Al5Co2CuRu2 [#123], (101) surface plane, 11.6 Å film / r²SCAN / γ_surf: 2.52 J/m²
Mo3Ta4 [#166], (0001) surface plane, 19.6 Å film / optB88-vdW / electron work function: 3.98 eV
InGaB2As3Sb [P1] / OFR2 (remark: doubtful: it includes the strain energy of another functional's geometry) / mixing energy relative to In2B2As3Sb and Ga2B2As3Sb in the Cm structure: 15.66 meV/atom
O5PbTi2 [#59], (100) surface plane, 9.3 Å film / r²SCAN / VBM depth below vacuum: 5.70 eV